Within r2SCAN-D4//ωB97X-D3(BJ), dissociative electron ionisation of isolated Pt(CO)3(NH3) (products: Pt(CO)3, NH3⁺, 2 e⁻) (remark: not checked against measurements) is found to have a thermochemical threshold at 0 K of 10.25 eV. Within PBEsol + harmonic transition-state theory on rescaled r2SCAN geometries and vibrations, interstitial oxygen (O(i)) diffusion in silver in Fm-3m, no. 225 (remark: the same calculation in r2SCAN missed its lab check on diffusivities) is found to have a common logarithm of the diffusion constant in m² s⁻¹ at 100 °C of -13.0, a common logarithm of the diffusion constant in m² s⁻¹ at 400 °C of -10.0, a common logarithm of the diffusion constant in m² s⁻¹ at 800 °C of -8.6, an apparent activation energy of the diffusion coefficient at 400 °C of 0.49 eV and a base-10 logarithm of the Arrhenius prefactor for diffusion in m²/s at 400 °C of -6.3. Within BEEF-vdW on rescaled rev-vdW-DF2 geometries, P substituting for one Mo atom in the first layer of the Mo(111) surface (remark: the same calculation in rev-vdW-DF2 missed its lab check on pure metals) is found to have an E_form(P_Mo) with respect to PH3(g) − 3/2 H2(g) and solid Mo of -2.33 eV and a solute segregation energy (zero at the corresponding site 5.2 Å deep, negative where this site is more stable) of -2.54 eV. Within transition-state theory on r2SCAN+rVV10, one NH3 molecule in amorphous Si36N22C28H54 (SiCN:H, [H] = 39 at.%) (in the limiting constriction of one cell, whose centre lies 1.9 Å from the nearest atom of the undistorted network, shortest contact 2.02 Å for N···H) (remark: not checked against measurements; the glass is a bond-switching model; may hold only below about 10^4 Pa; uncertain by an order of magnitude or more; a real film may be far more permeable) is found to have a log10 of that cell's dilute-gas permeability in mol/(m s Pa) at 25 °C of -20.1. A C atom (in C6H15HfN2; bonded to 3 H and C; C-C 1.53 Å) of the adsorbed product of the step O-Hf(NEtMe)3* → O-Hf(NEtMe)(NMeCHMe)* + HNEtMe (earlier: Hf(NEtMe)4 binds at O-H and loses NEtMe as HNEtMe) on OH-terminated m-HfO2(-111) (terminal OH: 2.3 nm⁻², bridging OH: 2.3 nm⁻²) (adsorbed at an areal density of 0.76/nm²) was studied in r2SCAN ΔSCF on r2SCAN+rVV10 geometries (remark: its lab check passed, but had no case like this; the product may have lower forms), where its C 1s XPS binding energy referred to the vacuum level of the surface before adsorption and calibrated to a single measured peak equals 290.43 eV. Bi-substituted SiGe (F-43m, 3.7% Bi occupancy on the Si site, 8.7×10²⁰ cm⁻³) (chemically ordered alloy, periodic neutral impurities, r2SCAN lattice of the undoped host, spin-orbit coupling neglected) was studied in LAK on r2SCAN geometries (remark: the same calculation in HSE06 missed its lab check), where its rigid-band electron optical effective mass of the undoped host at equal carrier density equals 0.385 m_e and its unscreened plasma energy of the undoped host in the rigid-band approximation at the same electron concentration equals 1.76 eV. a ferroelectric o-phase (Pca21) HfO2 (001) layer between two grounded Nb (110) contacts (8 cation layers in the film, Nb (bcc, Im-3m) strained to the film's in-plane lattice, sharp-interface monodomain model, P defined with respect to cubic fluorite) was studied in TASK on r2SCAN+rVV10 geometries (remark: not checked against measurements), where its electric field in the film perpendicular to the interfaces (positive in the polarisation direction) equals 1.4 MV/cm. Within HSE, interstitial O next to interstitial O in cubic Y2O3 in Ia-3 (in its lowest form at each charge) (remark: the pair may not be bound; the supercell may bias an open shell's anisotropy; not checked against measurements) is found to have a shift of the defect formation energy on -1.5% hydrostatic volume change, q = +2, Fermi level pinned at the valence band maximum of 274 meV, a shift of the defect formation energy on +1.5% hydrostatic volume change, q = +2, Fermi level pinned at the valence band maximum of -273 meV, a strain-induced change in formation energy of the defect in charge state +2 with the Fermi level at the valence band maximum, most favourable orientation, (001) biaxial strain of -2% of 359 meV, a strain-induced change in formation energy of the defect in charge state +2 with the Fermi level at the valence band maximum, most favourable orientation, (001) biaxial strain of +2% of -340 meV, a strain-induced shift in formation energy for the lowest-energy defect orientation, uniaxial stress along [110], -1% strain, q = +2, EF = E_VBM of 32 meV and a strain-induced shift in formation energy for the lowest-energy defect orientation, uniaxial stress along [110], +1% strain, q = +2, EF = E_VBM of -133 meV. Within r2SCAN+rVV10, a 5-layer stack of WS2 in AbA BcB CaC AcA CaC stacking (site order: bottom to top, uppercase = anion) is found to have a lattice constant (fixed at the monolayer value) of 3.173 Å. Within PBE0-D3(BJ)//ωB97X-D3(BJ), the gas-phase electron-impact dissociative ionization e + HfOF → HfO⁺ + F + 2e (remark: not checked against measurements) is found to have a thermochemical threshold at 0 K of 13.62 eV. polar orthorhombic (Pca21) HfO2 with Gd on 6.25% of the cation sites and compensating vacancies on 1.56% of the O sites ((001) film at -2% biaxial strain, one quasi-random Hf30Gd2O63 cell, single domain, axis 1 the long one and 3 along the polarization as counted from fluorite) was studied in LDA (remark: not checked against measurements), where its effective thin-film piezoelectric coefficient d33,f (substrate-clamped, along the surface normal) equals -2.53 pm/V. Within PBEsol ΔSCF on HSE06 geometries, a Zr atom (bonded to 7 O at 2.04 to 2.33 Å; 6.4 Å into the orthorhombic Hf0.5Zr0.5O2 from the interface) in a stack of orthorhombic Hf0.5Zr0.5O2(100) slab supported on non-crystalline Al2O3 (remark: atoms' shifts narrowly missed their lab check; one small model of the interface; the alloy is an ordered stand-in) is found to have a ΔEB(Zr 3d) relative to the average in the orthorhombic Hf0.5Zr0.5O2 interior of 0.03 eV, an initial-state part of the Zr 3d shift (relative to the mean line inside the orthorhombic Hf0.5Zr0.5O2) of 0.03 eV and a final-state (screening) part of the Zr 3d shift (relative to the mean line inside the orthorhombic Hf0.5Zr0.5O2) of 0.00 eV. Within LDA, perovskite SrTiO3 with 1 La for Sr and 1 Al for Ti in 4 formula units (lowest arrangement found, (001) film at 0% biaxial strain, space group P1, pseudocubic axes a ≤ b) (remark: not checked against measurements; for one orientation of the dopants; omits the quantum motion that keeps real SrTiO3 non-polar; includes local shifts around the defects) is found to have an average a-axis polar displacement of titanium atoms of 0.002 Å, a mean polar off-centring of titanium along the b axis of 0.013 Å and an avg. Ti polar shift ∥ c of 0.005 Å. Within DD-RSH-CAM, Be on B's site in Al7BN8 in Cm (an ordered alloy) (remark: a lower state may be missing; this method missed its lab check) is found to have a (0/1-) CTL above the VBM of 1.49 eV and a (0/1-) CTL below the CBM of 4.42 eV. magnesium rhodium phosphide (MgRh6P4) in P-6m2, no. 187 (r2SCAN-optimized geometry) was studied in GGA-PBEsol, where its ρ₀λ product along a (constant mean free path approximation) equals 23.2 ×10⁻¹⁶ Ω m², its product of bulk resistivity and electron mean free path for current along c, with constant mean free path equals 21.7 ×10⁻¹⁶ Ω m² and its ρλ product (constant mean free path, from the direction-averaged conductivity) equals 22.7 ×10⁻¹⁶ Ω m². Within ωB97M-V/C-PCM//B3LYP-D4, the aqueous cleavage of the Si-O bond of Si(OSiH3)(OH)2-OH (a cluster model of SiO2) by HF with H3O⁺ (3 further explicit waters, etchant at 1 mol/L, its parts already together, associative path) (remark: this method missed its lab check; the change with temperature is unreliable) is found to have a lg(k/s⁻¹) per bond from Eyring theory at 80 °C and c(preassociated etchant) = 1 mol/L of 0.5. An O atom (bonded to 1 In, 1 Ga and 2 Zn; 2.73 Å from the defect) at an O vacancy holding one H (charge -1; as H on metal; the missing O was bonded to 1 In, 2 Ga and 1 Zn; nearest metals Ga at 1.8 Å, In at 2.0 Å, In at 2.2 Å, Zn at 2.5 Å and In at 3.2 Å) in amorphous In-Ga-Zn oxide (In:Ga:Zn = 1:2:1) was studied in r²SCAN (remark: not checked against measurements; a learned potential made the glass; the structure isn't a minimum in HSE06; metals trap two of the electrons, and in HSE06 such forms are almost never as stable as charge +1; without the cell's charged background, about 0.2 eV higher per unit of positive charge; with the core hole its sign may differ), where its initial-state chemical shift of the O 1s binding energy from its mean in the defect-free film equals -0.23 eV and its initial-state O 1s core-level shift (CLS) from the same atom's binding energy in the pristine structure equals -0.33 eV. The reaction GaH* + F* + SiH4(g) → GaH2* + SiH3F(g) at a top Ga atom (originally bonded to 3 F and 2 O) on fluorinated β-Ga2O3(010), with 11.6 F per nm² (1.37 nm² cell) was studied in ωB97M-V//r2SCAN+rVV10 (remark: not checked against measurements; a state may be metastable; the surface is metastable, as it has a lower form), where its ligand uptake energy (negative = exothermic) equals 0.45 eV. Interstitial Ru in In3AlAs4 in P-43m (an ordered alloy) was studied in HSE (remark: a lower state may be missing; unreliable, as a larger cell changes the relaxation energy greatly; this method missed its lab check on levels), where its lattice reorganization energy λ (h⁺ capture, initial q = 0) equals 0.17 eV and its mean phonon energy of the q → q + 1 hole-capture transition with q = 0 equals 23 meV. Within r2SCAN+rVV10//rev-vdW-DF2, the reaction Co(CH3C(CH2)CH3)Cl* → CoCl* + CH3C(CH2)CH3* on Al/Co-terminated CoAl(110) (remark: the same calculation in rev-vdW-DF2 missed its lab check; the energy of spin polarization is rev-vdW-DF2's; the saddle has no imaginary mode on a rigid slab; the program warned about an electronic state; may be too high, as its change with spin is borrowed; the slab's lower magnetic state isn't used) is found to have a forward barrier Ea,fwd, referenced to the adsorbed reactant of 0.83 eV. Within r²SCAN, Al on the Co site at the Σ11 (113)[1-10] symmetric tilt grain boundary in fluorite CoSi2 (one Co atom replaced by solute per 0.94 nm² of GB, 1.3 Å from the boundary plane) (remark: not checked against measurements) is found to have a solute binding energy relative to a substitutional site in bulk CoSi2, negative if bound of -0.75 eV. Within B3LYP-D4/C-PCM with no outer waters, [Ag(NH3)(H2O)3]+ in water (roughly tetrahedral, singlet) is found to have a harmonic frequency of the highest-energy normal mode of 3845 cm⁻¹. The etch step *Al + *NH2 + HI(g) → *Al-I + NH3(g) (HI turning NH2 into NH3) on AlN(0001), with NH2 on three in four of the top Al atoms and NH3 on the rest (1.00 nm² cell) was studied in HSE06-D3(BJ)//r2SCAN+rVV10 (remark: not checked against measurements; other bonds change too; the polar slab has an unscreened field), where its ΔE_rxn with reactants and products at infinite separation equals 1.35 eV. Within r²SCAN, interstitial H in amorphous In-Ga-Zn-O with an In:Ga:Zn atomic ratio of 1:4:1 (charge state -1, OH group bound to Ga (1.87 Å) and In (2.30 Å) through O, H···O distance to the next O 1.79 Å) (remark: a learned potential made the glass; this method's wavenumbers just missed their lab check) is found to have a harmonic O–H stretch wavenumber of 3398 cm⁻¹, an O–H distance of 0.980 Å and a QB(H) of 0.60 e. Cl randomly substituted for N in tantalum nitride in Fm-3m, no. 225 (mean over directions with stationary atoms, defect-to-lattice-site ratio 5.8:100, or 12% of the nitrogen positions) was studied in PBEsol + Kubo-Greenwood (remark: not checked against measurements; the perfect host distorts too; part may come from the host's own distortion; the lattice partly rebuilt itself on relaxing; a cell changed shape, which a film might not allow), where its residual electrical resistivity equals 190 μΩ·cm and its ratio of residual resistivity ρ0 to defect content equals 33 μΩ cm per % of sites. S-phase Al2CuMg ((001)-oriented single crystal, current direction [100], completely diffuse boundary scattering at the surfaces) was studied in r2SCAN + a Boltzmann size-effect model (remark: not checked against measurements; its bulk resistivity comes from a calculation that missed its lab check), where its ρ_film (5 nm, 295 K) equals 17.9 μΩ·cm, its ρ_film (10 nm, 295 K) equals 12.2 μΩ·cm and its ρ_film (20 nm, 295 K) equals 8.95 μΩ·cm. Within PBE0-D3(BJ)//ωB97X-D3(BJ), the gas-phase DEA reaction InOCl + e⁻ → InO + Cl⁻ (remark: not checked against measurements) is found to have a thermochemical threshold at 0 K of -0.38 eV. Within optB88-vdW//r2SCAN+rVV10, the reaction Hf(NMe2)4 → Hf(NMe2)3* + NMe2* (Hf(NMe2)4 = tetrakis(dimethylamido)hafnium) at a full inhibitor layer of 1,2,4-triazole (bound by triazole → C2H3N3*; 3.8 per nm²) on clean Ru(0001) (in-plane cell area 1.57 nm²) (remark: not checked against measurements; an unconfirmed saddle; the inhibitors move aside, over an unknown barrier) is found to have an ETS − E(separated reactants) of 0.44 eV, an ETS − EIS, with the adsorbed state as initial state (IS) of 1.48 eV and a change in transition-state energy on inhibition, inhibited minus uninhibited, most favourable site on each surface of 3.00 eV. Within PBEsol + defect scattering theory, off-center Ca on Si's site in CaSi2 in R-3m (the 6c Si site whose nearest neighbor is Si at 2.38 Å) (remark: not checked against measurements; a host atom left its site as it relaxed) is found to have an orientationally averaged specific residual resistivity (dilute limit) of 77.6 μΩ cm per at.%. Within ωB97M-V/SMD//B3LYP-D4, the aqueous cleavage of the Si-N bond of Si(NH2)2F-NHSiH3 (a cluster model of silicon nitride) by water (helped by H3PO4) (3 further explicit waters, etchant at 1 mol/L, associative path) (remark: this method missed its lab check; probably overstates the barrier, as another protonated group would leave first; ωB97M-V's Si-N barriers are far below those from measured etch rates) is found to have a Gibbs free energy barrier at 25 °C (largest rise from the reactants or any preceding minimum, including off-path minima) of 89.9 kJ mol⁻¹ and a decadic logarithm of the Eyring–Polanyi rate per bond in s⁻¹ at 25 °C with etchant at 1 mol dm⁻³ of -3.0. the gas-phase dissociative ionization e⁻ + TeH(vinyl) → Te(vinyl) + H⁺ + 2 e⁻ was studied in PBE0-D3(BJ)//ωB97X-D3(BJ) (remark: not checked against measurements), where its thermochemical threshold at 0 K equals 16.22 eV. Randomly located platinum vacancy defects (V_Pt) in PtAl intermetallic in P213, no. 198 (12% of Pt sites, equivalent to 6.2 per 100 total lattice sites) was studied in GGA-PBEsol, where its theoretical density equals 11.6 g cm⁻³ and its relative volume difference from the pristine crystal with the same number of sites (uncertain by 0.5 percentage points or more) equals -1.9 %.